Crystal  Space group  Functional  Remark  Result
BaCu2As2  P4/mmm, no. 123  rSCAN  -  density of states within about 0.2 eV of the Fermi energy 0.384 states/eV per atom
BaMoRuAs2  I-4m2, no. 119  HSE06 hybrid DFT  doubtful: it includes the strain energy of another functional's geometry  formation enthalpy -0.59 eV/atom
LaAu2ZnGe2  P-3m1, no. 164  DFT (PBEsol)  -  formation enthalpy -0.50 eV/atom
Sr2CuInO3S  P4/nmm, no. 129  r2SCAN meta-GGA  without LO-TO splitting  highest phonon wavenumber at q = 0 (without LO–TO splitting) 655 cm⁻¹